Formula	Space group	Method	Unit-cell edge length a [angstrom]	Lattice parameter b [angstrom]	Cell parameter along the c axis [angstrom]	Theoretical density [g/cc]	Mean nearest-neighbor separation [angstrom]	Lattice parameter β (conventional cell) [deg]
InGa3Se3S	Pm	r2SCAN+D3(BJ)	6.538	3.771	8.409	4.933	2.431	105.7